First-principles data

Task: estimate the GGA-PBEsol result for the band of the O-H stretch of weakly hydrogen-bonded OH bonded to Si (4 modes per cell) at the reacting site before the step O-MoOCl3* + NH3 → O-MoOCl2(NH2)* + HCl (earlier: MoOCl4 binds at O-H and loses Cl as HCl) on OH-terminated α-cristobalite SiO2(101) with 4.9 single Si-OH groups per nm² (1.6 nm² cell) (remark: not checked against measurements; rough, from few k-points).
Answer: infrared intensity (per cell, summed over both in-plane directions) 1200 km/mol